{"formula": "OH- and NH-terminated β-Si3N4(0001) (6.0 OH/nm², 6.0 NH/nm²)", "case": "reaction N-H* + Ru(EtCp)(NC4H4) → N-Ru(EtCp)* + pyrrole (Ru(EtCp)(NC4H4) = (ethylcyclopentadienyl)(pyrrolyl)ruthenium), 1.50 nm² cell, gas at 10 Pa", "xc": "transition-state theory on r2SCAN+rVV10", "remark": "this method missed its lab check on sticking probabilities; a higher saddle may lie on the way; other bonds change too; the saddle may be that of another motion; the slab has a lower form; with estimated vibrations", "log10 of the net rate per site in s⁻¹ at 150 °C, ignoring competing reactions": -9.4, "log10 of the net rate per site in s⁻¹ at 250 °C, ignoring competing reactions": -6.9, "log10 of the net rate per site in s⁻¹ at 350 °C, ignoring competing reactions": -5.4, "log10 of the net rate per site in s⁻¹ at 450 °C, ignoring competing reactions": -4.5}
{"formula": "amorphous HfO2 surface bearing 6.7 OH groups per nm²", "case": "reaction C3H7O* → C3H6 + O* + H* at a full inhibitor layer of isopropanol (bound by iPrOH + OH* → C3H7O* + H2O; 5.0 per nm²), 1.19 nm² cell", "xc": "HSE06-D3(BJ)//r2SCAN+rVV10", "remark": "r2SCAN+rVV10 missed its lab check on layers' densities and losses; one patch of a glass that a learned potential made", "reaction energy excluding product desorption [eV]": 0.91, "reaction energy to the separated products [eV]": 1.34, "desorption energy of the gaseous by-product [eV]": 0.43}
{"formula": "polar orthorhombic (space group No. 29, Pca2_1) HfO2 containing Mo on 12.5% of cation sites and compensating cation-site vacancies on 6.25% of cation sites", "case": "stress-free, one quasi-random Hf26Mo4O64 cell, single domain, axis 1 the long one and 3 along the polarization as counted from fluorite", "xc": "hybrid DFT (HSE06)", "remark": "not checked against measurements", "piezoelectric tensor element e31 [C m⁻²]": -2.32, "piezoelectric tensor element e32 [C m⁻²]": -1.43, "piezoelectric tensor element e15 [C m⁻²]": -0.54, "piezoelectric tensor element e24 [C m⁻²]": 0.42}
{"formula": "Si(111) with one H on each top Si atom", "case": "etch step (*Si)SiHF2 → *SiF + SiHF(g) (SiHF leaving), 1.15 nm² cell", "xc": "r2SCAN+rVV10", "remark": "this method missed its lab check on desorption", "reaction energy to the separated products [eV]": 2.95}
{"formula": "unsupported 8-cation-layer Hf0.5Zr0.5O2 (011) slab cleaved from the monoclinic P21/c phase", "case": "Hf and Zr in alternate planes, at -3% biaxial strain, bare", "xc": "PBEsol in Quantum ESPRESSO on r2SCAN+rVV10 geometries", "remark": "not checked against measurements", "E_surf (mean of both faces, relative to the equally strained crystal) [J/m2]": 1.55}
{"formula": "a-In–Ga–Zn–O with cation ratio In:Ga:Zn = 1:1:2", "case": "O atom (bonded to 1 In and 2 Zn; 3.52 Å from the defect) at interstitial H (charge -1; as a hydroxyl; nearest metals Zn at 2.3 Å, Zn at 2.5 Å, Zn at 2.6 Å, In at 2.9 Å and Zn at 2.9 Å)", "xc": "DFT (r2SCAN)", "remark": "such values missed their lab check; a learned potential made the glass; it may ionize in a larger cell; metals trap two of the electrons, and in HSE06 such forms are almost never as stable as charge +1; includes a lasting rearrangement of the glass", "electric quadrupole coupling constant C_Q of the O-17 nucleus [MHz]": 3.86, "asymmetry ηQ of the quadrupole coupling tensor": 0.87}
{"formula": "CCHCCHC* → CHCCHC* + C* on Rh(111)", "xc": "harmonic transition-state theory on rev-vdW-DF2", "remark": "this method missed its lab check on barriers", "log10 of the forward rate constant in s⁻¹ at 200 °C": 1.5, "log10 of the forward rate constant in s⁻¹ at 300 °C": 3.5, "log10 of the forward rate constant in s⁻¹ at 400 °C": 5.0, "log10 of the reverse rate coefficient in s⁻¹ per surface site at 300 °C, for unit coverages of the reacting species": 2.4}
{"formula": "product complex of the gas-phase reaction CoCp(CO)2 + SiCl(OSiH3)3 → CoCl(CO)2 + Si(OSiH3)3(cyclo[CHCHCHCHCH])", "case": "singlet; second reactant: a molecular model of a chloride; surface modeled: silica", "xc": "r2SCAN-D4//ωB97X-D3(BJ)", "remark": "not checked against measurements", "relative enthalpy ΔH at 298 K (isolated reactants taken as zero) [kJ mol⁻¹]": 104.1}
{"formula": "fluorinated (0001)-oriented alpha-phase Al2O3, fluorine areal density 15.3×10¹⁴ cm⁻²", "case": "reaction Al* + 3 F* + 3 Ga(NMe2)3(g) → Al vacancy + Al(NMe2)3(g) + 3 GaF(NMe2)2(g) at a top Al atom (originally bonded to 3 O and 3 F), 1.37 nm² cell", "xc": "r2SCAN+rVV10", "remark": "this method missed its lab check on which materials etch; the last uptake includes an O atom's return to its site", "overall reaction energy per atom removed [eV]": 5.83}
{"formula": "Si0.5Ge0.5(100)-(2×1), with one Cl on each dimer atom", "case": "etch step (*Si)GeCl3 → *SiCl + GeCl2(g) (GeCl2 leaving; once the site has reacted with 2 Cl2), at a site where one Ge atom starts bonded to Cl at 2.17, Cl at 2.17, Cl at 2.17, Si at 2.52 Å, 1.22 nm² cell", "xc": "r2SCAN+rVV10", "remark": "this method missed its lab check on desorption; includes the strain of a crowded layer; one random arrangement of the alloy", "reaction energy to the separated products [eV]": -0.13, "product desorption energy [eV]": 0.38}
{"formula": "a-In–Ga–Zn–O with cation ratio In:Ga:Zn = 2:1:1", "case": "Zn atom (bonded to 5 O; 3.73 Å from the defect) at an O vacancy holding one H (charge +1; as H on metal; the missing O was bonded to 2 Ga and 1 Zn; nearest metals Ga at 1.9 Å, Zn at 1.9 Å, Ga at 2.4 Å, Ga at 2.4 Å and Ga at 3.4 Å)", "xc": "HSE06 on r2SCAN geometries", "remark": "such values missed their lab check; a learned potential made the glass", "zinc-67 quadrupolar coupling C_Q [MHz]": -20.8}
{"formula": "acac-release step BHOC(CH3)(CHC(CH3)(O))* ⟶ acac* + BH* at the Ru(10-11) surface", "case": "acac: acetylacetonate", "xc": "harmonic transition-state theory on rev-vdW-DF2", "remark": "this method missed its lab check on barriers; a lower path, on which other bonds change too, may exist; the barrier may be too low, as DFT didn't follow the whole path", "log10 of the forward rate constant in s⁻¹ at 200 °C": 2.4, "log10 of the forward rate constant in s⁻¹ at 300 °C": 4.3, "log10 of the forward rate constant in s⁻¹ at 400 °C": 5.7, "log10 of the reverse rate coefficient in s⁻¹ per surface site at 300 °C, for unit coverages of the reacting species": 0.5}
{"formula": "porous carbon-doped oxide (SiCOH) with a methyl-to-silicon ratio of 2:3 (Si27C18O45H54 supercell)", "case": "reaction Si-O + H2 → Si-H + H-O of one molecule with one Si-O bond, at one 1.64 Å bond picked for a low transition state and for a low product, with the attacked Si bonded to 3 O and 1 C, and the leaving O to 2 Si at an angle of 128° to the bond, in the product", "xc": "r2SCAN+rVV10", "remark": "the glass is a bond-switching model", "QTAIM charge of the attacked Si center [e]": 3.02, "Bader charge on the leaving O atom [e]": -1.48, "net Bader charge on the reacting molecule's attacking H [e]": -0.66, "AIM charge on the hydrogen atom being transferred [e]": 0.67}
{"formula": "amorphous In-Ga-Zn oxide (In:Ga:Zn = 1:3:6)", "case": "O atom (bonded to 1 In, 1 Ga and 2 Zn; 2.95 Å from the defect) at interstitial H (charge -1; as H on metal; nearest metals Ga at 1.6 Å, Zn at 2.0 Å, Zn at 2.1 Å, Zn at 3.2 Å and Zn at 3.3 Å)", "xc": "HSE06 on r2SCAN geometries", "remark": "such values missed their lab check; a learned potential made the glass; usually not the lowest form at this charge", "electric quadrupole coupling constant C_Q of the O-17 nucleus [MHz]": -3.38}
{"formula": "slab model of the orthorhombic Pca21 ZrO2 (001) surface (free-standing, 6 cation layers)", "case": "polar axis c, with 1 × (F⁻ added on the positive face and H⁺ added on the negative face) per 27 Å² cell", "xc": "PBEsol on r2SCAN+rVV10 geometries", "remark": "not checked against measurements; rough, as the bare film leaves this phase", "ΔE_rxn per pair of charges added to the faces (clean-slab reference, HF consumed, exothermic if negative) [eV]": -1.621}
{"formula": "gas-phase reaction Si(OEt)4 → Si(OEt)3 + OEt", "xc": "r2SCAN-D4//PBE0-D3(BJ)", "remark": "not checked against measurements", "bond dissociation enthalpy (BDE) at 298 K [kJ mol⁻¹]": 482.8}
{"formula": "Al-substituted rutile TiO2 with interstitial hydrogen (8-f.u. supercell, 1 Al_Ti, 1 H_i)", "case": "lowest arrangement found, (101) film clamped to the lattice of RuO2, space group P1, the ideal rutile cell's axes, single domain at 0 K and fixed strain", "xc": "r2SCAN+rVV10 with PBEsol's Born charges and ε∞", "remark": "this method missed its lab check; for one orientation of the dopants; undoped rutile TiO2 comes out much too soft", "through-thickness large-signal dielectric constant κ for a ±1 MV/cm field swing": 118, "induced out-of-plane polarisation at a field of 1 MV/cm, in the stiffer sense [μC/cm2]": 9.44, "stored energy density at an out-of-plane field of 1 MV/cm in the stiffer direction [J/cm³]": 4.55}
{"formula": "gas-phase silylation Ni(acac)2 + SiH4 → Ni(SiH3)(acac) + Hacac", "case": "Hacac: acetylacetone (enol), acac: acetylacetonate", "xc": "ωB97M-V//ωB97X-D3(BJ)", "remark": "not checked against measurements; a ground state's spin is unsure", "molar reaction enthalpy ΔrH at T = 298 K [kJ mol⁻¹]": 151.0, "Gibbs free energy change for the reaction at 100 °C and 1 bar [kJ mol⁻¹]": 131.3, "Gibbs free energy change for the reaction at 200 °C and 1 bar [kJ mol⁻¹]": 125.9, "Gibbs free energy change for the reaction at 300 °C and 1 bar [kJ mol⁻¹]": 120.5, "Gibbs free energy change for the reaction at 400 °C and 1 bar [kJ mol⁻¹]": 115.1}
{"formula": "water-solvated [Ti(C2H4NO2)2(OH)2] complex", "case": "distorted octahedral, singlet, ligand bound by 2 amine N and 2 carboxyl O; ligand, in any protonation state: glycinate", "xc": "B3LYP-D4/C-PCM with no outer waters", "bond length r(O-H) at the H bearing the most positive charge [Å]": 0.969, "zero-point energy (ZPE) [kJ mol⁻¹]": 437.8, "Ti coordination number": 6}
{"formula": "bare Ir(111) surface", "case": "surface Ir atom (bonded to 9 Ir, and to I and Hf of the adsorbate; 0.1 Å above the adsorbate-free surface's top heavy atom; one of 3 alike) beside intact adsorbed HfI4, coverage 0.98 per nm²", "xc": "r2SCAN ΔSCF on r2SCAN+rVV10 geometries", "remark": "its lab check passed, but had no case like this; partly dissociated, with a bond stretched by over 18%; at best metastable, as a reacted form is lower", "Ir 4f7/2 core-electron binding energy (CEBE) from EF on a scale anchored to one measured line [eV]": 60.42, "Ir 4f7/2 binding energy shift relative to the substrate peak [eV]": -0.39, "initial-state contribution to the Ir 4f7/2 core-level shift relative to the substrate peak [eV]": -0.43, "Ir 4f7/2 final-state shift vs. the substrate line [eV]": 0.04}
{"formula": "gas-phase reaction SbH2Me → SbH + CH4", "xc": "PBE0-D3(BJ)", "remark": "not checked against measurements; the products need a change of spin", "enthalpy of activation, ΔH‡, at T = 298 K for one step [kJ mol⁻¹]": 179.1, "entropy of activation at 298 K and 1 bar (one step) [J/(mol K)]": 5}
{"formula": "rock-salt MgO supercell with 4 of its 16 Mg atoms replaced by Be", "case": "lowest arrangement found, stress-free, space group Pmn21, pseudocubic axes a ≤ b ≤ c, single domain at 0 K and fixed strain", "xc": "r2SCAN+rVV10 with PBEsol's Born charges and ε∞", "remark": "this method missed its lab check; r2SCAN+rVV10 misses the rise in permittivity seen in real (Be,Mg)O films", "directionally averaged static relative permittivity εr": 8.55, "total (electronic + ionic) dielectric constant along a": 8.51, "static dielectric tensor component εbb": 8.51, "static dielectric tensor component εcc": 8.63}
{"formula": "MgF2(110) slab", "case": "reaction Mg* + 2 F* + 2 CO(g) → Mg vacancy + MgF2(CO)2(g) at a top Mg atom (originally bonded to 5 F), 1.58 nm² cell", "xc": "r2SCAN+rVV10", "remark": "not checked against measurements", "overall reaction energy per atom removed [eV]": 5.29}
{"formula": "hexafluorobutadiene adsorbed on α-cristobalite SiO2(101) with 4.9 single silanols per nm²", "case": "coverage 0.61 per nm², intact", "xc": "HSE06-D3//r2SCAN+rVV10", "remark": "the same calculation in r2SCAN+rVV10 missed its lab check", "adsorption energy, negative when adsorption is favourable [eV]": -0.46}